First-principles data

Ta2GeTe (Imm2) / LDA / D(E) averaged from about 0.2 eV below to about 0.2 eV above EF 0.247 states/eV per atom / mean Fermi speed 3.739 10⁵ m/s
zinc tin antimonide (ZnSnSb₂) (#115) / PBE+D3(BJ) / D(E) averaged from about 0.2 eV below to about 0.2 eV above EF 0.301 states/eV per atom / mean Fermi speed 6.046 10⁵ m/s
diplatinum silicide (Pt₂Si) (#139), (101) face, thickness t = 9.8 Å / LDA / D(E) averaged from about 0.2 eV below to about 0.2 eV above EF 0.288 states/eV per atom
NiCoGeSi (#4) / WC / D(E) averaged from about 0.2 eV below to about 0.2 eV above EF 0.480 states/eV per atom